DFT results

When a surface Ru atom (bonded to 6 Al and 4 Ru, and to Cl of the adsorbate; 0.1 Å above the adsorbate-free surface's top heavy atom; one of 2 alike) beside adsorbed atomic Cl on bare RuAl(110) (coverage 1.00 per nm²) is calculated with RPBE ΔSCF on r2SCAN+rVV10 geometries (remark: its lab check passed, but had no case like this), the ΔBE(Ru 3d5/2) vs. the substrate peak is -0.02 eV.